First-principles data

r2SCAN+rVV10 run on Tl3CO3F [R3m] finished: formation energy = -1.4 eV per atom
HSE06 run on Cr2GeSe4 [C2/m] finished: calculated least direct gap = 0.72 eV